When Ba₃ZnSi₂ (space group P2₁/c) is calculated with DFT-HSE06, the net magnetization is 0.00 μB per atom.

We ran DFT-PBEsol on TlTaO3 (space group Pm-3m) and found that its net magnetization is 0.00 μB per atom.

When P₁₅S₂ (space group P1) is calculated with r2SCAN+rVV10, the net magnetization is 0.00 μB per atom.

We ran DFT-r2SCAN on NiPtGeSi (space group Pmn2₁) and found that its net magnetization is 0.00 μB per atom.

We ran DFT-r2SCAN on ScNiCu2 (space group Pmmn) and found that its net magnetization is 0.00 μB per atom.

When K2Cr4O13 (space group P21/c) is calculated with DFT-r2SCAN, the net magnetization is 0.00 μB per atom.

When Bi₄FeAl₃O₁₂ (space group R3c) is calculated with r2SCAN+U (remark: the magnetic order is undecided), the net magnetization is 0.25 μB per atom.

When NaLiCdSiSe₄ (space group Pc) is calculated with r2SCAN+rVV10, the net magnetization is 0.00 μB per atom.

We ran DFT-r2SCAN on Cs₂Cu₃Se₄ (space group C2/m) and found that its net magnetization is 0.00 μB per atom.

We ran DFT-r2SCAN on TiHg (space group P4/nmm) and found that its net magnetization is 0.00 μB per atom.

We ran r2SCAN+rVV10 on Ir₄Si₃As₂Te₃ (space group P1) and found that its net magnetization is 0.00 μB per atom.

When PbBiTe2 (space group R-3m) is calculated with r2SCAN+rVV10, the net magnetization is 0.00 μB per atom.

When Lu₂Ni₂O₇ (space group C2/m) is calculated with r2SCAN+U, the net magnetization is 0.00 μB per atom.

When NiCoCrNbO₆ (space group Pna2₁) is calculated with r2SCAN+rVV10, the net magnetization is 0.00 μB per atom.

When Ni3Al5S (space group R-3m) is calculated with DFT-r2SCAN, the net magnetization is 0.00 μB per atom.

We ran HSEsol on Mg₈Zn₃GaSe₁₂ (space group P1) and found that its net magnetization is 0.00 μB per atom.